Q: What does HSE06+SOC give for hole-type charge carriers in tetragonal scheelite BiVO4 (space group I41/a)?
A: The thermopower S with 1e+18 carriers/cm³ at 900 K is 789 uV/K, the thermopower S with 1e+19 carriers/cm³ at 900 K is 591 uV/K, the thermopower S with 1e+20 carriers/cm³ at 900 K is 392 uV/K and the thermopower S with 1e+21 carriers/cm³ at 900 K is 194 uV/K.

Task: estimate the r2SCAN+U result for Ca2HfVO6 (space group P21/c).
Answer: Ca RMS displacement per axis at 298 K 0.084 angstrom, Hf RMS displacement per axis at 298 K 0.057 angstrom, V RMS displacement per axis at 298 K 0.059 angstrom and O RMS displacement per axis at 298 K 0.080 angstrom